First-principles data

| Formula | Symmetry | Case | Functional | EA [eV] |
|---|---|---|---|---|
| Al2Ag2TeS3 | #5 | (20-1) surface, Ag-terminated, with S beneath, from the bulk band edges | HSE06 | 3.64 |
| lanthanum tungsten oxide La2W2O9 | #2 | (010) surface, W-terminated, with 2 O beneath, from the bulk band edges | r2SCAN | 4.07 |